{"formula": "Cl-Si(100) surface (2×1, 1 Cl on each dimer atom)", "case": "etch step Cl2(g) → Cl (on a further Si) + Cl (on a further Si and its neighbour Si), with the surface's Si-Si parted (the first reaction of Cl2 near the C-Si dimer bond of (*Si)2(*SiCl)CCl; C in place of the reacting Si atom), simulation box with 1.18 nm² in-plane area", "xc": "r2SCAN+rVV10", "remark": "so low a frequency is only rough", "lower limit of the transition-state imaginary vibrational frequency [cm-1]": 134}
{"formula": "low-cristobalite SiO2(101) carrying 4.9 single (Q³) SiOH groups per 100 Å²", "case": "reaction O-Ge(OEt)3* + Se(SiMe3)2 → O-Ge(OEt)2(Se(SiMe3))* + SiMe3(OEt) (ligand swap with a co-reactant; following O-H* + Ge(OEt)4 → O-Ge(OEt)3* + EtOH; the grafted Ge is bonded to one O of the surface), simulation box cross-sectional area: 1.63 nm2", "xc": "r2SCAN+rVV10", "remark": "so low a frequency is only rough", "lower limit of the transition-state imaginary vibrational frequency [cm-1]": 85}
{"formula": "Ge(100)-(2×1), with one H on each dimer atom", "case": "etch step (*Ge)2GeI2 → the surface without it + GeI2(g) (GeI2 leaving; once the site has reacted with 1 HI), 1.28 nm² cell", "xc": "r2SCAN+rVV10", "remark": "the saddle may be that of another motion; so low a frequency is only rough", "lower limit of the transition-state imaginary vibrational frequency [cm-1]": 28}
{"formula": "Si(001)-2×1 with H termination", "case": "reaction GeH3SiH3(g) + H* → SiH3* + GeH4(g) (exchange with a surface group; the molecule's Si atom gives one of its own H atoms to the leaving group, and takes the surface's) at a surface Ge atom next to Si, simulation box cross-sectional area: 2.36 nm2", "xc": "r2SCAN+rVV10", "remark": "so low a frequency is only rough", "lower limit of the transition-state imaginary vibrational frequency [cm-1]": 125}
{"formula": "GaN(10-10), with one NH2 on each top Ga and one H on each top N", "case": "etch step *NH + HBr(g) → Br (held as an anion, near the surface but with no covalent bond to it) + *NH-H (HBr splitting its H-Br bond), 0.99 nm² cell", "xc": "r2SCAN+rVV10", "remark": "the saddle covers only a later part of the step; the saddle may be that of another motion; so low a frequency is only rough", "lower limit of the transition-state imaginary vibrational frequency [cm-1]": 78}
{"formula": "bare rutile GeO2(110)", "case": "etch step NF3(g) → F (on 1 Ge) + NF2 (on 1 O) (NF3 breaking its N-F bond), 1.07 nm² cell", "xc": "r2SCAN+rVV10", "remark": "sensitive to the slab's thickness; so low a frequency is only rough", "lower limit of the transition-state imaginary vibrational frequency [cm-1]": 108}